We ran r²SCAN+rVV10 on a bilayer with MgBr2 on top of Bi2Te2S and found that its Eb is 10.4 meV/Å^2, its interlayer distance is 3.72 Å and its interface dipole Δ is -0.0845 eV. We ran r²SCAN+rVV10 on a bilayer with CdBr2 on top of SnSe2 and found that its Eb is 10.4 meV/Å^2, its interlayer distance is 3.58 Å and its interface dipole Δ is -0.0468 eV. When a bilayer with HfS3 on top of In2Se3-oct is calculated with r²SCAN+rVV10, the Eb is 14.4 meV/Å^2, the interlayer distance is 3.43 Å and the interface dipole Δ is -0.0917 eV. When a bilayer with MoSTe on top of PtSe2 is calculated with r²SCAN+rVV10, the Eb is 16.7 meV/Å^2, the interlayer distance is 3.67 Å and the interface dipole Δ is -0.251 eV.